VSnSe4, sheet, +1% uniaxial strain in its plane, at right angles to a shortest lattice vector by DFT-r2SCAN -> work function 5.75 eV
Ta2GeO2, sheet by DFT-PBEsol -> work function 5.17 eV
Y2C2IBr, sheet by DFT (LDA) (remark: doubtful) -> work function 4.84 eV
VSe2, free-standing 2D crystal by DFT-r2SCAN -> work function 5.34 eV